## an O vacancy near the interface of Al2O3 on cation-terminated In0.5Ga0.5As(001), 0.1 Å into the In0.5Ga0.5As from interface 1, the upper cation-terminated (001) face of In0.5Ga0.5As against Al2O3
TASK results
remark: one site in one model; shallow levels aren't counted
q (E_VBM ≤ EF ≤ E_CBM, In0.5Ga0.5As): 0.00 e